Simulation summary

[r²SCAN on r²SCAN+rVV10 geometries] Al2O3(0001) (α phase, clean surface), surface Al atom (bonded to 3 O, and to C and Zn of the adsorbate; 0.3 Å above the adsorbate-free surface's top heavy atom) beside intact adsorbed ZnEt2, coverage 0.73 per nm² (remark: at best metastable, as a reacted form is lower): Al Bader charge (ground state) = 2.46 e, Bader atomic charge q(Al) in the core-hole final state, hole charge counted = 2.85 e